DFT results

| compound | symmetry | theory | bulk modulus [GPa] |
|---|---|---|---|
| rhombohedral Mn2BiS | R-3m, No. 166 | SevenNet-l3i5 (machine-learned potential) | 79 |
| tetragonal NiAu8 | I4/mmm, No. 139 | PET-OMat-S (machine-learned potential) | 139 |
| tetragonal Hf2RuCu | P4/mmm, No. 123 | PBEsol | 170 |
| monoclinic LaY2Fe3Si6 | C2/m, No. 12 | PET-OMat-S (machine-learned potential) | 111 |